With r²SCAN, we obtain for Sr2Pb2DyCu3O8 (space group P4/mmm) (remark: has imaginary modes) a most imaginary phonon frequency of -158 cm-1, a highest phonon frequency of 677 cm-1 and a highest longitudinal phonon frequency at gamma of 670 cm-1.

Calculations on Mn3As2 (space group C2/m) with r²SCAN yield a net magnetic moment of 0.00 μB/atom.

Calculations on Pd2Sc2O7 (space group Fd-3m) with r²SCAN yield a volume of 10.7 Å³/atom.

With HSE, we obtain for C4H10CaN2O5 (space group P-1) an electronic permittivity of 2.48, a refractive index of 1.58, a birefringence of 0.101, a reflectance below the gap of 0.050 and an electronic polarisability of 14.5 Å³ per formula unit.

Calculations on Al2Si2O7 (space group C2/m) with r²SCAN yield a strongest infrared line of 917 cm-1, a strongest infrared line's intensity of 1545 km/mol, a total infrared intensity of 9513 km/mol and a highest polar longitudinal frequency of 1354 cm-1.

With r²SCAN, we obtain for KZn4SbO7 (space group P63mc) (at 600 K) a median free path (heat carriers) of 19 nm, a median speed (heat carriers) of 2.9 km/s and a median lifetime (heat carriers) of 4.7 ps.

With r²SCAN, we obtain for tri-α-PbO2-type ZnTa2O6 (at 600 K) a lattice thermal conductivity of 2.0 W/(m K), an isotopically pure lattice thermal conductivity of 2.0 W/(m K), a lattice thermal conductivity in 100 nm grains of 1.8 W/(m K), a lattice thermal diffusivity of 0.59 mm²/s, an isochoric heat capacity of 3.38 MJ/(m³ K) and a heat capacity weighted anharmonic linewidth percent of frequency of 6.6.

With r2SCAN+U and HSE06, we obtain for gillespite-type SrCrSi4O10 a static dielectric constant of 5.7.